Simulation summary

Within PW6B95-D3(BJ)//ωB97X-D3(BJ), BCl3 + CH3 → BCl2 + CH3Cl (abstraction, gas phase) (remark: the same calculation in ωB97M-V missed its lab check on activation energies; the saddle lies below the separated products) is found to have a H(TS) − H(separated reactants) at 298 K on the doublet (S = 1/2) surface of 130.8 kJ mol⁻¹. A C atom (in C4H10Ga; bonded to 2 H, C and Ga; one of 2 alike) of reacted GaEt3 (split into C4H10Ga (on O) and C2H5 (on Mo)) on O-covered Mo(110) (0.50 ML, threefold sites, 2×1) (θ = 0.89 nm⁻²) was studied in RPBE ΔSCF on r2SCAN+rVV10 geometries (remark: its lab check passed, but had no case like this; other products may be lower), where its C 1s binding energy (referenced to the Fermi level, calibrated to one measured line) equals 284.07 eV. The V_Al–C complex in titanium trialuminide (TiAl3) (I4/mmm) (minimum-energy Al position, C coordination: 2 Ti + 3 Al) was studied in r²SCAN (remark: rough, from a coarse k-mesh), where its relaxation volume ΔV_rel equals 1.8 Å³. Ni substituting for Si at the metastable form of the coincidence interface of Si-terminated NiSi2(111) with N-terminated TiN(111) (one antisite atom per 0.88 nm², matched at 7:12 surface cells, rotated by 10.9°, TiN strained by -2.8% and -2.8%) was studied in r²SCAN (remark: this method missed its lab check; an idealized interface, with no sites tried inside the TiN; the clean interface may be only metastable; the conductor would break within itself first; the fracture surfaces are metastable), where its work-of-separation change per antisite atom, Rice–Wang, NiSi2 fracture surface (embrittling if negative) equals -0.28 eV and its change in the work of separation per unit area, antisite atom on the NiSi2 fracture surface equals -0.05 J/m². Within optB88-vdW//rev-vdW-DF2, the reaction CH3C(CH2)C(CH2)(CH3)O* → dmbd* + O* on Ru(10-11) (dmbd: 2,3-dimethylbutadiene) (remark: not checked against measurements) is found to have an energy of reaction with all species adsorbed separately of -1.14 eV. Within HSE06, low-density amorphous InGaZnO4 (5.53 g/cm³) with an O vacancy (mean across sites, EF at CBM, reservoir ½O2) (remark: a learned potential made the glass; not checked against measurements) is found to have a formation energy of the defect in the +2 charge state of 3.55 eV. An O atom (neighbours In at 2.07 Å (which has 6 O), In at 2.08 Å (5 O), In at 2.19 Å (3 O); 3.32 Å from the defect) at an O vacancy holding one H (charge -1; as H on metal; the missing O was bonded to 3 In; nearest metals In at 1.4 Å, In at 2.1 Å, In at 2.3 Å, Zn at 2.9 Å and Zn at 3.3 Å) in non-crystalline In–Ga–Zn oxide with [In]:[Ga]:[Zn] = 4:2:3 was studied in r²SCAN (remark: not checked against measurements; a learned potential made the glass; it may ionize in a larger cell; metals trap two of the electrons, and in HSE06 such forms are almost never as stable as charge +1; without the cell's charged background, about 0.2 eV higher per unit of positive charge; with the core hole its sign may differ), where its initial-state chemical shift of the O 1s binding energy from its mean in the defect-free film equals -0.53 eV and its defect-induced initial-state shift in the O 1s binding energy of the same atom equals -0.34 eV. Within r2SCAN with semicore states, an O atom (bonded to 4 In at 2.11 to 2.37 Å) in amorphous In-Ga-Zn oxide (In:Ga:Zn = 3:1:1) (defect-free, quenched sample 3) (remark: such values missed their lab check; a learned potential made the glass) is found to have a ¹⁷O quadrupolar coupling constant C_Q of 1.13 MHz. H2O adsorbed on a full inhibitor layer of acetylacetone (enol) (bound by Hacac + OH* → C5H7O2* + H2O; 2.0 per nm²) on amorphous TiO2 with 4.1 OH per nm² (1.46 nm² cell) was studied in transition-state theory on rev-vdW-DF2//r2SCAN+rVV10 (remark: r2SCAN+rVV10 missed its lab check on layers' densities and losses; one patch of a glass that a learned potential made), where its kB T² d ln k_des/dT for molecular desorption at 250 °C equals 0.55 eV, its lg(k_des/s⁻¹), molecular desorption, T = 150 °C equals 9.3, its lg(k_des/s⁻¹), molecular desorption, T = 250 °C equals 10.6, its lg(k_des/s⁻¹), molecular desorption, T = 350 °C equals 11.4 and its lg(k_des/s⁻¹), molecular desorption, T = 450 °C equals 12.0. the reaction RuO4* → RuO3* + O* on Al-terminated RuAl(100) precovered with 2.8 CH3 per nm² (slab area 1.07 × 10⁻¹⁴ cm² per cell) was studied in rev-vdW-DF2 (remark: this method missed its lab check on clean surfaces' barriers; the surface itself rearranges; the barrier may be too high, as the path starts above the reactants' lowest state), where its activation energy from the adsorbed reactant equals 0.94 eV. Within PBEsol ΔSCF on r2SCAN+rVV10 geometries, an F atom (bonded to Mo; F-Mo 1.82 Å; one of 4 alike) of intact adsorbed MoF6 on a-Al2O3 with F coverage of 7.2 nm⁻² (θ = 0.90 nm⁻²) (remark: not checked against measurements; one small patch, and a learned potential made the glass; the surface is metastable, as it has a lower form; at best metastable, as a reacted form is lower; less sure, as electrons probably drifted into a level that the hole pulls down) is found to have a ΔEB(F 1s) relative to Mo-bonded F in MoF6 gas of -0.23 eV. Within HSE06, a single H trapped at an O vacancy in amorphous Ga–Zn–O with an Ga:Zn cation ratio of 2:1 (site-averaged, EF at the CBM, relative to ½O2 and ½H2) (remark: a learned potential made the glass; not checked against measurements) is found to have a formation energy of the defect in the +1 charge state of 3.92 eV. The recoil ejection of Cl from the surface of β-Si3N4(0001) with 6.0 NH2 and 6.0 NH per nm², then modified (added HCl: 0.7 per nm²) (kick along the outward normal to the Cl atom, which has no covalent bonds to the surface and is outermost, 1.50 nm² cell at 0 K) was studied in r2SCAN+rVV10 on r2SCAN geometries (remark: not checked against measurements; it's an ion on the surface but leaves neutral, so this includes moving an electron), where its single-point removal energy of neutral Cl with no geometry optimization equals 5.53 eV. The reaction La-O-H* + Hf(NMe2)4 → La-O-Hf(NMe2)3* + HNMe2 (next cycle's ligand exchange; following O-H* + LaCp3 → O-La(C5H5)2* + CpH and then O-La(C5H5)2* + H2O → O-La(C5H5)(OH)* + CpH and then O-La(C5H5)(OH)* + H2O → O-La(OH)2* + CpH; the grafted La is bonded to two O and two OH of the surface) on OH-terminated α-cristobalite SiO2(101), 4.9 single SiOH/nm² (slab model with a 1.63 nm² lateral cell) was studied in transition-state theory on HSE06-D3(BJ)//r2SCAN+rVV10 (remark: r2SCAN+rVV10 missed its lab check on barriers; a barrierless path may exist; a lower path may exist; other bonds change too), where its log10 of the surface reaction rate constant in s⁻¹, starting from the adsorbed state, at 100 °C equals 2.9, its log10 of the surface reaction rate constant in s⁻¹, starting from the adsorbed state, at 200 °C equals 4.9, its log10 of the surface reaction rate constant in s⁻¹, starting from the adsorbed state, at 300 °C equals 6.3 and its log10 of the surface reaction rate constant in s⁻¹, starting from the adsorbed state, at 400 °C equals 7.2. H_i-Al_Ga in gallium(III) nitride (GaN) (charge +1, Cs symmetry, atom: the defect's Al, with 4 N and 1 H as neighbours) was studied in r²SCAN, where its on-site IFC along the stiffest principal axis (rest of the lattice fixed) equals 22.9 eV/Å², its intermediate principal value of the onsite force-constant tensor Φii (all other atoms clamped) equals 22.6 eV/Å² and its lowest eigenvalue of the single-atom Hessian (all other atoms frozen) equals 21.3 eV/Å². H trapped at a vacancy in Al (Fm-3m) (H next to 3 Al) was studied in r²SCAN, where its lowest of the three local vibrational mode energies of H (host atoms fixed) equals 99 meV, its H LVM energy (middle of 3 modes, fixed host) equals 118 meV and its highest vibrational mode energy ħω of H (host atoms fixed) equals 118 meV.